{"compound": "La2OSe2", "space_group": "Ibam, No. 72", "method": "r2SCAN meta-GGA", "mean Bader charge on lanthanum atoms [e]": 1.97, "mean Bader charge on oxygen atoms [e]": -1.35, "mean Bader charge on selenium atoms [e]": -1.29}
{"compound": "palladseite (Pd17Se15)", "method": "r2SCAN meta-GGA", "E_f [eV/atom]": -0.38}
{"compound": "Li2Mn2CrO6", "space_group": "P21", "method": "r2SCAN+U", "E_f [eV/atom]": -2.14}
{"compound": "PrCuSn", "space_group": "P6_3/mmc, No. 194", "method": "r2SCAN meta-GGA", "shortest Cu–Sn bond length [Å]": 2.62, "shortest Pr–Cu bond length [Å]": 3.32}
{"compound": "HfRh7As2", "space_group": "I4/mmm, No. 139", "method": "r2SCAN meta-GGA", "σ_abs/V for a small spherical nanoparticle in water at λ = 400–700 nm [μm²/μm³]": 13, "σ_abs/V for a small spherical nanoparticle in water at λ = 700–1350 nm [μm²/μm³]": 4.5}
{"compound": "Ti2PtC", "space_group": "R-3m", "method": "r2SCAN meta-GGA", "Im ε_inter at ħω = 3 eV": 16, "Im ε_inter at ħω = 5 eV": 13}
{"compound": "HfZrCSb", "space_group": "P-3m1", "method": "r2SCAN meta-GGA", "maximum ρλ over the transport axes [×10⁻¹⁶ Ω m²]": 19.3}
{"compound": "C13H14N2O3", "space_group": "P21", "method": "r2SCAN+rVV10", "C 2p electron count per atom (filled states)": 2.7, "mean energy of the filled carbon 2p states measured from the valence band edge [eV]": -4.85, "H 1s electron count per atom (filled states)": 0.7, "mean energy of the filled hydrogen 1s states measured from the valence band edge [eV]": -5.09, "O 2p electron count per atom (filled states)": 4.4, "mean energy of the filled oxygen 2p states measured from the valence band edge [eV]": -4.06}
{"compound": "RbNaCeF6", "space_group": "P-31c, No. 163", "method": "r2SCAN meta-GGA", "average Bader volume of Rb [Å3]": 28.0, "average Bader volume of Na [Å3]": 8.3, "average Bader volume of Ce [Å3]": 16.0, "average Bader volume of F [Å3]": 19.0}
{"compound": "Ti5N2", "space_group": "C2/c, No. 15", "method": "r2SCAN meta-GGA", "reflectance at 450 nm [%]": 48, "reflectance at 550 nm [%]": 50, "reflectance at 633 nm [%]": 49, "reflectance at 650 nm [%]": 49}
{"compound": "RbLiOsBr6", "space_group": "P312", "method": "r2SCAN+rVV10", "E_above_hull [meV/atom]": 73, "atomisation energy per atom [eV/atom]": 3.13, "crystallographic density D_x [g/cm3]": 4.33, "formation enthalpy with spin-orbit coupling [eV/atom]": -0.922}
{"compound": "KSr2SbCl8", "space_group": "P2/m, No. 10", "method": "r2SCAN+rVV10 shifted to the HSE06 gap", "refractive index at 589 nm at 15° to the c axis": 1.84, "principal refractive index at 589 nm (15° from a)": 1.86, "index of refraction along b at a wavelength of 589 nm": 1.86}
{"compound": "LuAc2SbO7", "space_group": "Imma, No. 74", "method": "HSE06 hybrid DFT", "calculated smallest direct band-gap energy E_g,dir [eV]": 4.14, "calculated band gap with SOC [eV]": 3.99, "calculated smallest same-k valence-to-conduction gap with SOC [eV]": 3.99}
{"compound": "NaP4N7", "space_group": "Pmn2_1, No. 31", "method": "HSE06 hybrid DFT", "calculated band gap E_g [eV]": 5.80}
{"compound": "RbBrF2", "space_group": "P6_3/mmc, No. 194", "method": "r2SCAN meta-GGA", "basal-plane hole effective mass [m0]": 5.3, "hole effective mass along [001] [m0]": 6.9}
{"compound": "PdPtGa", "space_group": "Pnma, No. 62", "method": "r2SCAN meta-GGA", "N_4d(E_F) of Pd in states/(eV·Pd atom)": 0.27, "N_5d(E_F) of Pt in states/(eV·Pt atom)": 0.30, "N_4s(E_F) of Ga in states/(eV·Ga atom)": 0.070, "N_4p(E_F) of Ga in states/(eV·Ga atom)": 0.28}
{"compound": "Sr2Ag2US6", "space_group": "C2/m, No. 12", "method": "r2SCAN+rVV10 shifted to the HSE06 gap", "zero-frequency electronic refractive index": 2.48, "high-frequency relative permittivity": 6.17, "refractive index n (λ = 589 nm)": 3.11, "long-wavelength birefringence": 0.256, "589 nm birefringence": 0.772, "direct absorption edge (α = 1 μm⁻¹) [eV]": 1.74}
{"compound": "Y4Mg2C", "space_group": "Cmmm", "method": "r2SCAN meta-GGA", "E_f [eV/atom]": -0.25}
{"compound": "CaSn4", "space_group": "Cmcm", "method": "r2SCAN meta-GGA", "remark": "metallic, and in good metals electrons carry most of the heat", "bulk-to-shear modulus ratio": 3.18, "longitudinal wave speed c_L [km s⁻¹]": 3.28, "shear-wave speed c_s [km s⁻¹]": 1.54, "Debye-averaged speed of sound [km s⁻¹]": 1.74, "Debye temperature θ_D [K]": 171, "amorphous limit of the lattice thermal conductivity [W/m·K]": 0.39}
{"compound": "ScFeCoB2", "space_group": "I-4m2", "method": "r2SCAN meta-GGA", "elastic stiffness C11 [GPa]": 309, "elastic stiffness C12 [GPa]": 224, "elastic stiffness C13 [GPa]": 117, "elastic stiffness C33 [GPa]": 371, "elastic stiffness C44 [GPa]": 151, "elastic stiffness C66 [GPa]": 174}
{"compound": "Zr6MoRh", "space_group": "I4/mmm", "method": "r2SCAN meta-GGA", "maximum ρλ over the transport axes [×10⁻¹⁶ Ω m²]": 20.7}
{"compound": "Na2CaCuF6", "space_group": "P2_1/c, No. 14", "method": "r2SCAN+U", "sodium electric field gradient (V_zz) [×10²¹ V/m²]": 1.03, "asymmetry parameter η of the Na EFG tensor": 0.71, "size of the Na NMR quadrupolar coupling C_Q [MHz]": 2.58, "highest nuclear quadrupole resonance frequency of sodium [MHz]": 1.40, "calcium electric field gradient (V_zz) [×10²¹ V/m²]": -2.19, "asymmetry parameter η of the Ca EFG tensor": 0.85}
{"compound": "Fe2Al9", "space_group": "P2_1/c, No. 14", "method": "r2SCAN meta-GGA", "E_f [eV/atom]": -0.14}
{"compound": "Ni2ZnAl", "space_group": "P4/mmm", "method": "r2SCAN meta-GGA", "remark": "metallic, and in good metals electrons carry most of the heat", "Wiedemann–Franz estimate of κ_e at room temperature [W/m·K]": 93, "bulk-to-shear modulus ratio": 3.31, "longitudinal wave speed c_L [km s⁻¹]": 5.70, "shear-wave speed c_s [km s⁻¹]": 2.64, "Debye-averaged speed of sound [km s⁻¹]": 2.98, "Debye temperature θ_D [K]": 391, "amorphous limit of the lattice thermal conductivity [W/m·K]": 1.2}